{"formula": "Mo2N3", "sg": "P-3m1", "xc": "r²SCAN+rVV10", "volume per atom [Å^3/atom]": 9.6}
{"formula": "CoIr2Te3I3", "sg": "P42/mmc", "xc": "r2SCAN meta-GGA", "volume per atom [Å^3/atom]": 29.0}